At the RPBE//rev-vdW-DF2 level, the reaction HI* → H* + I* on Ru(0001) precovered with 6.9 Cl per nm² (1.02 nm² cell) shows a reverse Ea relative to isolated adsorbed products of 1.32 eV.
According to r2SCAN meta-GGA, P on Ge's site next to interstitial F in zinc-blende SiGe (F-43m) (an ordered alloy, charge 0, C3v symmetry, local vibrational mode: the 2nd highest of 5, 2-fold degenerate) has a fraction of the mode's kinetic energy on a Si atom 1.76 Å from the defect's F atom of 0.41, a proportion of the vibrational mode's kinetic energy localised on the phosphorus of the defect of 0.14, a largest single-atom fractional contribution to the mode kinetic energy among the 3 Si neighbors 2.34 Å away from the P of the defect of 0.05, a fraction of the mode's kinetic energy on a Si atom 2.34 Å from the defect's P atom (2nd largest fraction among 3 such atoms) of 0.05, a 3rd largest fractional contribution to the mode kinetic energy among the 3 Si neighbors 2.34 Å away from the P of the defect of 0.05 and a mode kinetic energy fraction on the larger contributor of 2 nearby Ge atoms of 0.03.
At the r2SCAN meta-GGA level, O at the P position next to Be at the In position in InP (charge +2, Cs symmetry, local vibrational mode: the 5th highest of 8 found about its light atoms) shows a harmonic wavenumber shift Δν on substituting ¹⁸O for ¹⁶O at the defect's oxygen site of -0.8 1/cm.
At the DD-PBE0 on HSE06 geometries level, Si at the Ga position next to N at the As position in GaAs (charge 0, spin 1/2, about Cs symmetry, nucleus: Ga with 1 N at 2.14 Å and 3 As at 2.49 to 2.52 Å, 3.3 Å from the atom with the most spin) (remark: this charge is never the stable one; probably depends on the cell's size; rough, as it's sensitive to the k-mesh; the isotropic part lacks core polarization) shows a gallium-69 contact hyperfine constant of 108 MHz and a ⁶⁹Ga anisotropic hyperfine parameter b (A∥ = a + 2b) of 4.58 MHz.
At the level of a mean-field microkinetic model on rev-vdW-DF2 (worse than guessing on published processes), thermal ALD cycle Co(CH2CHCH2)(CO)3/purge/O2/purge/CH3OH/purge for Co growth on Co(0001) (doses: 10 Pa for 2 s then 100 Pa for 10 s then 100 Pa for 10 s, with 5 s purges) (remark: this model missed its lab check; may miss an oxide, with no Hubbard U; the model has no sink for the precursor's carbon, so any that stays limits growth; saturation is unsure, as dense layers rebuild the surface; rests on which adsorbates are assumed to crowd each other; the precursor may go on decomposing, so the real window may end far lower; the film may be impure) shows a T_min of the ALD window (scan range 50–400 °C) of 50 °C.
According to HSE06 hybrid DFT, Ti at the Mg position next to B at the Mg position in MgO (most stable geometry for each charge state) (remark: the supercell may bias an open shell's anisotropy; not checked against measurements) has a lower bound over defect orientations of the formation energy change per unit tensile biaxial strain in the (001) plane, charge +2, Fermi level at VBM of -102 meV/%, a (dE_f/dε_∥)_max over orientations, (001) biaxial strain, tension positive, q = +2, EF = E_VBM of -57 meV/%, a dE_f/dε for uniaxial stress ∥ [110] (ε > 0 in tension, q = +2, EF = E_VBM, min. over orientations) of -71 meV/% and a maximum strain derivative of the defect formation energy over orientations, uniaxial tension along [110], charge state +2, Fermi level at the VBM of -6 meV/%.
According to rev-vdW-DF2, SiH3CH3* on Si-terminated C54-TiSi2(111) precovered by F* at 15.4 nm⁻² (surface cell area 1.36 nm²) (remark: this method missed its lab check on clean surfaces; the surface itself rearranges; the layer rearranges into a lower form than its reference; the layer has a lower arrangement that the search missed; may include a further rebuilding of the surface; it binds differently on the clean surface) has a change in adsorption energy relative to the clean surface (positive = weaker binding) of 0.17 eV.
According to r²SCAN ΔSCF, an interstitial Cu atom next to Mg at the Al position in α-Al2O3 (charge 0, atom: Cu with 6 O at 2.08 Å, 1 Mg at 2.15 Å and 1 Al at 2.19 Å, part of the defect) (remark: such values missed their lab check, which had only other elements) has a Cu 2p core-level shift with respect to Cu_Al in the -2 charge state of 2.24 eV, an initial-state component of the Cu 2p XPS chemical shift, referenced to copper substituting for aluminum in the -2 charge state of 1.98 eV and a core-hole screening contribution to the Cu 2p binding-energy shift with respect to substitutional Cu_Al with charge -2 of 0.26 eV.
According to PBEsol on HSE06 geometries, Li at the Ga position next to Fe at the Ga position in beta-Ga2O3 (C2/m) (charge 0, spin 5/2, on the Ga site with 4 O at a mean 1.84 Å and the Ga site with 6 O at a mean 2.00 Å, about C1 symmetry, nucleus: O with 1 Li at 2.00 Å and 2 Ga at 2.01 to 2.02 Å, 4.3 Å from the atom with the most spin) (remark: not a gapped ground state in this method) has a ¹⁷O Fermi contact term of -4.75 MHz, an anisotropic ¹⁷O hyperfine coupling constant b (A∥ = a + 2b) of -19.1 MHz, a quadrupolar coupling constant χ of oxygen-17 of -8.84 MHz and a net spin within the atom's Voronoi cell of 0.664 electrons.
According to r²SCAN ΔSCF on r²SCAN+rVV10 geometries, a C atom (in C5H5; bonded to H and 2 C; C-C 1.41 Å) of reacted NiCp2 (split into C5H5Ni (on N) and C5H5 (on Ti)) on bare TiN(100) (coverage 0.86 per nm²) (remark: its lab check passed, but had no case like this; other products may be lower) has a C 1s core-level binding energy relative to EF (calibrated against one experimental peak) of 284.25 eV.
At the r2SCAN meta-GGA level, C on Si's site near the interface of SiO2 on 4H-SiC(11-20) (2.3 Å into the 4H-SiC from interface 1) (remark: one site in one model; shallow levels aren't counted) shows a stable charge state across the 4H-SiC band gap of 0.00 e.
At the r²SCAN+rVV10 level, a shorted capacitor of wurtzite Al0.67Sc0.33N (0001) between Ti-ended TiN(111) electrodes (8 cation planes thick, ordered alloy with zigzag chains of the rarer cation, rock-salt TiN strained to fit the film, abrupt single-domain model, polarized from bottom to top, with one N vacancy in the layer of cation plane 7 from the bottom, one per 55 Å², neutral cell) (remark: not checked against measurements; the electrode is strained by up to 5.6%) shows a d(vacancy–nearest Sc) after relaxation of 2.12 angstrom and a d(vacancy–nearest Al) after relaxation of 1.96 angstrom.
At the rev-vdW-DF2 level, an ordered monolayer of the carboxylic acid C12H22O2 (R-COOH → RCOO* + H*, R = undec-10-enyl, H* on a surface anion) on pristine (10-10) face of AlN (coverage 3.24 molecules nm⁻², 1 per surface cell) (remark: this kind of calculation missed its lab check) shows a d_SAM (top uncoated-surface atom to top adsorbate atom, excl. H) of 10.8 angstrom.
According to transition-state theory with Eckart tunneling on PBE0-D3(BJ)//ωB97X-D3(BJ), the gas-phase protolysis Si(OCH3)4 + HI → SiI(OCH3)3 + CH3OH (remark: the same calculation in ωB97M-V missed its lab check on rates) has a log10 k at 100 °C (high-pressure limit, k in cm³ molecule⁻¹ s⁻¹) of -24.5, a log10 k at 200 °C (high-pressure limit, k in cm³ molecule⁻¹ s⁻¹) of -22.2, a log10 k at 300 °C (high-pressure limit, k in cm³ molecule⁻¹ s⁻¹) of -20.7 and a log10 k at 400 °C (high-pressure limit, k in cm³ molecule⁻¹ s⁻¹) of -19.6.
According to HSE06 on r²SCAN+rVV10 geometries, the 180° domain wall on (010) in polar orthorhombic (Pca21) HfO2 (tetragonal pattern kept, polar layers shifted by half a cell, +1% biaxial strain perpendicular to the polar axis) (remark: not checked against measurements) has a barrier for rigid one-step wall motion, O staying in its cation tetrahedron of 0.1 mJ/m².
At the rev-vdW-DF2 with HSE06 band edges level, S at the As position in tetragonal ordered AlSb0.5As0.5 (P-4m2) (chemically ordered alloy, elemental reservoirs (Δμi = 0 for all species)) (remark: not checked against measurements) shows a defect formation energy with EF halfway between the VBM and CBM of -0.47 eV and a defect charge state q (EF at midgap) of 1 e.
At the r²SCAN+rVV10 level, the band of the umbrella of CH3 bonded to C (2 modes per cell) at the reacting site after the step ZnEt2 → ZnEt* + Et* on pristine Ir(111) (cell area 1.0 nm²) (remark: not checked against measurements; noisy force constants; the product may have lower forms) shows an infrared band strength per cell for out-of-plane polarisation of 2.7 km/mol.
According to r²SCAN+rVV10, the reaction GeH3SiH3(g) → GeH3* + SiH3* (dissociative adsorption) at neighbouring atoms of two dimers in one row (bare Si and bare Si) on otherwise H-terminated Si(001)-(2×1) (2.36 nm² surface cell) (remark: this method missed its lab check on barriers; other bonds change too; the product isn't quite the equation's) has a ΔE‡_rev of 1.16 eV.
At the r²SCAN+rVV10//rev-vdW-DF2 level, Al(C2H5) on the Al/Cu-terminated η2-CuAl(001) surface, with a the longest and b the shortest cell axis (remark: the same calculation in rev-vdW-DF2 missed its lab check) shows an energy of formation from Al(s), CH4(g) and H2(g) of 1.33 eV.
At the r²SCAN with a full core hole level, an O atom (neighbours Ga at 1.81 Å (which has 4 O), Zn at 1.94 Å (3 O), In at 2.09 Å (5 O); 2.86 Å from the defect) at an O vacancy (charge 0; the missing O was bonded to 1 Ga and 3 Zn; nearest metals Zn at 1.6 Å, Ga at 1.7 Å, Zn at 2.3 Å, Zn at 2.5 Å and In at 3.2 Å) in amorphous In-Ga-Zn oxide (In:Ga:Zn = 3:2:1) (remark: such values missed their lab check; a learned potential made the glass) shows a change in oxygen K-edge X-ray absorption onset energy from that of the same atom without the defect of 0.30 eV and an O K-edge XAS centroid shift vs. the same atom in the defect-free structure of -0.04 eV.
According to binary-encounter-Bethe (BEB) theory on Hartree-Fock orbitals with an ωB97M-V threshold, gaseous NbCl5(NCMe) (name: (acetonitrile)pentachloroniobium) (remark: not checked against measurements) has an electron-impact total ionization cross section (TICS) at 100 eV of 24.1 Å², an electron-impact total ionization cross section (TICS) at 200 eV of 19.0 Å², an electron-impact total ionization cross section (TICS) at 500 eV of 11.0 Å² and an electron-impact total ionization cross section (TICS) at 1000 eV of 6.67 Å².
According to RPBE on rescaled rev-vdW-DF2 geometries, inward hopping of N atoms at the Ti5Si3(0001) surface with Si/Ti termination (weakest-bound N_ads of 5 per cell (10.4 atoms nm⁻²), starting in the first 2.15 Å below the surface and ending 2.15–4.3 Å below it, both at minimum-energy sites, coadsorbates staying on the surface) (remark: not checked against measurements; metastable, as a structure with one of the layer's atoms under the surface lies lower; a lower minimum on the outer side makes the barrier from there higher; not the effective barrier, as the route passes a lower minimum that would trap the atom) has a transition-state energy relative to the initial state, excluding zero-point energy of 2.36 eV.
According to r²SCAN with half a core hole, an O atom (neighbours Ga at 1.85 Å (which has 4 O), Ga at 2.08 Å (5 O), In at 2.12 Å (5 O); 2.16 Å from the defect) at an O vacancy (charge +2; the missing O was bonded to 1 In and 3 Ga; nearest metals In at 2.0 Å, Ga at 2.3 Å, Ga at 2.3 Å, Ga at 2.6 Å and Ga at 3.4 Å) in amorphous InGaZnO_x (In/Ga/Zn molar ratio 1/2/1) (smeared by 1 eV, energy axis anchored to the peak position measured for ZnO) (remark: not checked against measurements; a learned potential made the glass; includes a lasting rearrangement of the glass) has a X-ray absorption cross-section σ at O K-edge peak 1 of 3 of 0.93 Mb, a peak absorption cross section at the oxygen K edge (2nd peak out of 3) of 1.15 Mb and a maximum cross-section of the 3rd of 3 peaks in the O K-edge absorption spectrum of 0.45 Mb.
According to r2SCAN meta-GGA, Mg on Hf's site in a stack of amorphous HfO2 between Ru(0001) electrodes (2.9 Å from the electrode's outer plane at interface 1, at a site bonded to 5 O + 3 Ru, 10.5×10¹³ per cm²) (remark: one site in one model; includes a wider rearrangement of the stack; another form of the defect shifts it differently; only its sign was checked against measurements) has a ΔSBH for electrons (positive = increase in effective work function) of 0.52 eV.